First-principles data

[r²SCAN] monoclinic Sc6GeS5 in C2/m, P incorporated on the S sublattice (site 3 of 3), substitution level 1/20: average DOS within approximately ±0.4 eV of the Fermi level = 0.430 states/eV per atom
[MACE-MPA-0 (machine-learned potential)] Co2Pd4Ni5 in C2/m: formation energy from the elements = 0.03 eV/atom
[r²SCAN] orthorhombic WGeSi in Fmm2: volume per atom = 14.2 Å^3/atom
[r²SCAN] hexagonal Pd2Ag7 in P-62m, Li incorporated on the Ag sublattice (13-fold site), substitution level 1/21: average DOS within approximately ±0.4 eV of the Fermi level = 0.277 states/eV per atom
[r2SCAN+rVV10+SOC] Ta2Pd in Fmmm, neutral Ta-on-Pd antisite, 27-atom cell: average DOS within approximately ±0.4 eV of the Fermi level = 0.802 states/eV per atom
[PET-OMat-S+D3(BJ) (machine-learned potential)] monoclinic HgPtCl6 in C2/m (remark: without LO-TO splitting): highest phonon wavenumber at q = 0 (without LO–TO splitting) = 328 cm-1
[SevenNet-l3i5 (machine-learned potential)] triclinic Y6Se2S3 in P-1, neutral missing Y atom (next to 3 S and 3 Se), supercell size: 33 atoms, reference: pure elements: ΔE_f = 1.41 eV
[PET-OMat-S (machine-learned potential)] orthorhombic MnFe5CoNi in Immm, neutral Ni antisite on the Co site, supercell size: 32 atoms, reference: pure elements: ΔE_f = 0.28 eV
[r²SCAN] monoclinic Y8FeGa2(100) slab in C2/m, film thickness 8.5 Å: work function Φ = 3.05 eV
[LDA] SrYBS4 in P21/m, Ge substituting for B, 1 in 4 (remark: doubtful: it includes the strain energy of another functional's geometry): substitution energy E_sub = 2.03 eV
[HSE] monoclinic Mg5Sn2 in C2/c, neutral missing Mg atom (11-fold site), 28-atom supercell, Mg-rich conditions (remark: doubtful: it includes the strain energy of another functional's geometry): ΔE_f = 0.21 eV
[mBEEF] Ca2Pd6Si in R-3m: average DOS within approximately ±0.2 eV of the Fermi level = 0.238 states/eV per atom
[rMGGAC] CrFe4Rh in F-43m, Au substituting for Rh, 1 in 4 (remark: doubtful): total spin moment m_s of the cell = 59.78 μB
[r²SCAN] monoclinic Mn4SnO8 in C2/m, neutral missing O atom (site 1 of 3), supercell size: 26 atoms, reference: pure elements (remark: not the ground state): ΔE_f = 3.80 eV
[EV93] triclinic MgZn4CdHg4Se4Te6 in P1: electron effective mass = 0.08 mₑ
[r²SCAN] tetragonal Pt3NiAl4 in P4/mmm: average DOS within approximately ±0.4 eV of the Fermi level = 0.375 states/eV per atom
[N12-SX] trigonal In5AlAs6 in P31m: calculated VBM–CBM gap = 0.91 eV
[GGA-PBEsol] monoclinic Sn2Zr3Se8(110) slab in C2/m, film thickness 20.0 Å: E_vac − E_CBM = 4.74 eV
[PET-OMat-S+D3(BJ) (machine-learned potential)] trigonal Hf2ZrSnSe8 in P3m1, Bi incorporated on the Sn sublattice, substitution level 1/4: substitution energy E_sub = 0.96 eV
[r²SCAN] tetragonal IrRh2Co4Ni in I4/mmm: formation energy from the elements = 0.01 eV/atom
[N12] famatinite-type Cu3SbSe4, Sn incorporated on the Cu sublattice (site 2 of 2), substitution level 1/12 (remark: doubtful: it includes the strain energy of another functional's geometry): substitution energy E_sub = 0.55 eV
[GGA-PBEsol] orthorhombic PtPd5Cu6 in Cmmm (remark: without LO-TO splitting): highest phonon wavenumber at q = 0 (without LO–TO splitting) = 239 cm-1
[GGA-PBEsol] orthorhombic Mg2Cd3STe4 in Imm2: hole effective mass m_h* harmonically averaged over directions = 0.450 mₑ, VRH shear modulus G = 13.61 GPa, Young's modulus (Voigt–Reuss–Hill average) = 36.85 GPa, ν_VRH = 0.353, polycrystalline longitudinal sound velocity = 3.504 km/s
[r²SCAN] rhombohedral Sr2LaRh(11-20) slab in R3m, film thickness 10.4 Å: work function Φ = 2.49 eV